DFT results

## substitutional lanthanum on an zirconium site in a-Cu50Zr50, mean over sites
r²SCAN results
remark: not checked against measurements; a learned potential made the glass; only 1 site gave a value
substitution energy with bulk La and bulk Zr as reference states: 0.89 eV